the gas-phase reaction V(iPr)4 → V(iPr)3 + iPr / PBE0-D3(BJ) / d(V-C) to the leaving ligand in the reactant 2.020 Å / overall Wiberg-Mayer bond order between the leaving ligand and the rest of the complex 0.82 / relaxed force constant of the bond that breaks 154 N/m / q_Bader(leaving ligand) in the reactant -0.42 e / electronic dissociation energy to unrelaxed fragments 254 kJ/mol
gas-phase reaction V(nPr)Cl3 → VCl3 + nPr / PBE0-D3(BJ) / d(V-C) to the leaving ligand in the reactant 1.969 Å / overall Wiberg-Mayer bond order between the leaving ligand and the rest of the complex 0.89 / relaxed force constant of the bond that breaks 222 N/m / q_Bader(leaving ligand) in the reactant -0.15 e / electronic dissociation energy to unrelaxed fragments 219 kJ/mol